| Formula | Space group | Case | Theory | Result |
|---|---|---|---|---|
| MoReS3Se | - | sheet, +1% biaxial strain in its plane | PBEsol | density of states N(E) averaged over approximately E_F ± 0.2 eV 0.597 states/eV per atom; strain-induced change in total energy 2.193 meV per atom; average in-plane stress (tensile positive) 1.137 N/m |
| Na4AgCl5 | Immm | - | PBE | CBM effective mass 0.45 m_e |
| GeSn5N8 | Pm | - | PET-MAD-S 1.6 (machine-learned potential) | frequency of the lowest Γ-point optical mode (negative values denote imaginary frequencies) -28.28 cm⁻¹ |
| Zr3TiO6Se2 | Pm | - | SevenNet-l3i5 (machine-learned potential) | atomic volume 15.6 A^3/atom |
| BaPbZr2O6 | I4mm | -0.5% uniaxial deformation along [100] | MACE-MPA-0 (machine-learned potential) | atomic volume 15.3 A^3/atom |
| Gd2PbGe2 | P4/mbm | - | PBE+U | largest on-site spin moment 6.960 Bohr magnetons |
| PbSnI4 | R-3m | +1% biaxial strain parallel to (0001) | rev-vdW-DF2 | hole effective mass m_h* harmonically averaged over directions 0.884 m_e; strain-induced change in total energy 0.686 meV per atom; mean in-plane stress σ_∥ (positive = tensile) 0.263 GPa |
| Pb2STe | Pmm2 | - | PBE | CBM effective mass 0.21 m_e |
| CuInSe2 | C2/m | in the unit cell of CuInS2 | PBE | avg. NN distance r_NN 2.527 Å; mean bond length between the Se site and its 6 nearest neighbours 2.639 Å |
| FePtNi | P3m1 | +3% biaxial strain parallel to (0001) | LDA | density of states N(E) averaged over approximately E_F ± 0.2 eV 0.960 states/eV per atom; average v_F 3.571 10⁵ m/s; DOS spin polarization near E_F -59.46 %; largest on-site spin moment 2.814 Bohr magnetons; strain-induced change in total energy 31.25 meV per atom; mean in-plane stress σ_∥ (positive = tensile) 12.60 GPa |
| Ti2PtNiSi4 | Pm | - | SevenNet-l3i5 (machine-learned potential) | atomic volume 15.1 A^3/atom |
| YTaReZn | F-43m | - | PBE | atomic volume 18.4 A^3/atom |